When ScGaInAlN4 in Pm is calculated with r2SCAN, the shear modulus (Hill average) is 71.34 GPa, the Young's modulus (Hill average) is 187.7 GPa, the Poisson's ratio (Hill average) is 0.316, the longitudinal speed of sound in a polycrystal is 7.244 km/s and the transverse speed of sound in a polycrystal is 3.760 km/s.
When Hf2 Se8 Sn1 Zr1 in C2/m is calculated with r2SCAN+rVV10, the formation energy is -1.2 eV/atom.
We ran r2SCAN on Lu₂O₃ (lutetium sesquioxide) in Cmcm and found that its longest distance from Lu to its first shell of neighbours is 2.674 Å.
When Ag2 Cu2 Pd3 in C2/m is calculated with LDA, the density of states within about 0.2 eV of the Fermi level is 0.364 states/eV per atom.
When Br2 Cl2 Mg1 Na2 in I4/mmm is calculated with DD-RSH-CAM, the computed smallest direct gap is 7.089 eV.
We ran sX-LDA on Fe2 Mg2 O1 Te3 in P4̄m2 (↑↑↓↓ spin order) and found that its magnetic moment is 0.0 μB/atom.
When Hf1 S2 Se2 Sn1 in P3̄m1 is calculated with r2SCAN-L, the hole mass (harmonic mean over directions) is 0.313 m_e.
We ran rev-vdW-DF2 on As1 Pd2 Te3 in P3̄m1 and found that its formation energy is -0.3 eV/atom.